{"compound": "intermetallic ScMgZn2", "space_group": "Fm-3m, no. 225", "method": "DFT-r2SCAN", "magnetic moment [μB/atom]": 0.00}
{"compound": "AlGe2Si2As", "space_group": "P3m1, no. 156", "method": "r2SCAN+rVV10", "density [g/cm³]": 3.86, "cohesive energy [eV/atom]": 4.25}
{"compound": "scandium hafnium nitride (Sc2Hf3N4)", "space_group": "P-3m1, no. 164", "method": "DFT-r2SCAN", "bulk modulus [GPa]": 213}
{"compound": "Ru4Nb10O7", "space_group": "P4/mmm", "method": "r2SCAN, with independent particles", "film's extinction coefficient k at 365 nm": 2.94, "film's refractive index n at 365 nm": 2.81}
{"compound": "manganese titanium oxide (MnTi2O4)", "space_group": "Fd-3m, no. 227", "method": "r2SCAN, from the optical spectrum", "plasma energy of the free electrons [eV]": 1.48}
{"compound": "Li5SrMgBi2Sb", "space_group": "R3m, no. 160", "method": "HSE06+D3", "formation energy [eV/atom]": -0.80}
{"compound": "barium praseodymium phosphide (BaPr5P4)", "space_group": "R-3m, no. 166", "method": "r2SCAN+rVV10", "density [g/cm³]": 5.05, "energy above competing phases [meV/atom]": 41, "states at Fermi level [per eV per atom]": 0.51}
{"compound": "intermetallic Re2Os3Ag", "space_group": "P-6m2, no. 187", "method": "r2SCAN+rVV10, with independent particles", "film's extinction coefficient k at 193 nm": 2.91, "film's refractive index n at 193 nm": 1.34, "thickness for an optical density of 3 at 193 nm [nm]": 37}
{"compound": "CaSn(OH)2S2", "space_group": "P-3m1, no. 164", "method": "r2SCAN+rVV10", "shear modulus [GPa]": 20, "Young's modulus [GPa]": 49}
{"compound": "rubidium erbium mercury chloride (RbErHgCl6)", "space_group": "P312, no. 149", "method": "DFT-HSE06", "remark": "4f levels left out", "calculated least direct gap [eV]": 4.17, "calculated band gap with spin-orbit coupling [eV]": 4.10}
{"compound": "Sc2Au3Ga5", "space_group": "Cmc21", "method": "DFT-r2SCAN", "formation energy [eV/atom]": -0.56}
{"compound": "cesium potassium palladium carbide (Cs2K4Pd3C6)", "space_group": "C2221, no. 20", "method": "DFT-r2SCAN", "density [g/cm³]": 3.48, "energy above competing phases [meV/atom]": 25, "cohesive energy [eV/atom]": 4.22}